DFT results

Compound; Symmetry; System; Method; Remark; log10 P (permeability in atoms/m/s, T = 100 °C); log10 P (permeability in atoms/m/s, T = 400 °C); log10 P (permeability in atoms/m/s, T = 800 °C)
Re; P6_3/mmc, hexagonal; O_i diffusion, in the fastest direction, along [001], under 1 bar each of H2O and H2, as if the solution stayed dilute and no compound formed; PBEsol + harmonic transition-state theory on rescaled r2SCAN geometries and vibrations; "the same calculation in r2SCAN missed its lab check on diffusivities; reaching this path from the most stable site may cost more"; -29.1; -7.2; 3.2
VC; Fm-3m, cubic; O_i diffusion, at rest O takes a site of C and pushes that atom out, under 1 bar each of H2O and H2, as if the solution stayed dilute and no compound formed; r2SCAN + harmonic transition-state theory; "not checked against measurements; run without spin, though r2SCAN would give the crystal moments; a lower path may have been missed"; -66.9; -27.9; -9.6
TaN; P-62m, hexagonal; S_i diffusion, at rest S takes a site of N and pushes that atom out, in the fastest direction, along [001], under 1 bar of S2, as if the solution stayed dilute and no compound formed; r2SCAN+rVV10 + harmonic transition-state theory on rescaled r2SCAN geometries and vibrations; "not checked against measurements; the small cell strains the interstitial, raising its energy; the small cell strains the saddle, raising its energy; one saddle of the network is mostly a move of host atoms, with an assumed prefactor; a lower path may have been missed"; -97.2; -46.5; -22.9
Ni2Si; Pnma, orthorhombic; Ar_i diffusion, at rest Ar takes a site of Si and pushes that atom out, in the fastest direction, along [010], under 1 bar of Ar, as if the solution stayed dilute and no compound formed; RPBE + harmonic transition-state theory on rescaled r2SCAN geometries and vibrations; "not checked against measurements; the whole cell distorts with the interstitial, so it may depend much on the cell's size; the small cell strains the interstitial, raising its energy; the small cell strains the saddle, raising its energy; one hop wasn't confirmed by a DFT saddle, so a barrier may be higher; a lower path may have been missed; reaching this path from the most stable site may cost more"; -138.7; -70.2; -38.4